DFT results

1. Ru2MgSc2H12 (R3m): the learned potential PET-MAD, at its own relaxed structure and not DFT's volume of the structure optimised with an ML potential alone 8.46 Å3/atom, formation energy E_f from a purely MLIP-based relaxation -0.488 eV per atom, energy above hull (E_hull) from relaxation with only a machine learning interatomic potential -90 meV atom⁻¹